single Ru atom adsorbed on the Au(111) surface at a biaxial tensile strain of 3%; r2SCAN+rVV10 (remark: this method missed its lab check on metal adatoms; one such structure, met by chance); adsorption energy vs. the gas-phase atom in the incorporated or restructured geometry -4.306 eV
single Cu adatom on the Al(111) surface alloy with 25 at.% Sn in the outermost layer; r2SCAN+rVV10 (remark: this method missed its lab check on metal adatoms; the added element's arrangement is assumed; one such structure, met by chance); adsorption energy vs. the gas-phase atom in the incorporated or restructured geometry -4.340 eV
a single Ta adatom at a B step (with a triangular microfacet) of Pt(111); DFT (PBEsol) (remark: the same calculation in r2SCAN+rVV10 missed its lab check on metal adatoms; one such structure, met by chance); adsorption energy vs. the gas-phase atom in the incorporated or restructured geometry -10.719 eV
single Ni adatom on one-layer MoTe$_{2}$; r2SCAN+rVV10 (remark: this method missed its lab check on metal adatoms; one such structure, met by chance); adsorption energy vs. the gas-phase atom in the incorporated or restructured geometry -3.941 eV
Au adatom on bare InAs(110); r2SCAN+rVV10 (remark: this method missed its lab check on metal adatoms; one such structure, met by chance); adsorption energy vs. the gas-phase atom in the incorporated or restructured geometry -2.588 eV
single Co adatom at an A step (with a square microfacet) of Pd(111); DFT (PBEsol) (remark: the same calculation in r2SCAN+rVV10 missed its lab check on metal adatoms; one such structure, met by chance); adsorption energy vs. the gas-phase atom in the incorporated or restructured geometry -5.173 eV
single Zr adatom on one-layer WS$_{2}$; r2SCAN+rVV10 (remark: this method missed its lab check on metal adatoms; one such structure, met by chance); adsorption energy vs. the gas-phase atom in the incorporated or restructured geometry -3.842 eV
N adatom on bare InP(110); r2SCAN+rVV10 (remark: not checked against measurements; one such structure, met by chance); adsorption energy vs. the gas-phase atom in the incorporated or restructured geometry -3.266 eV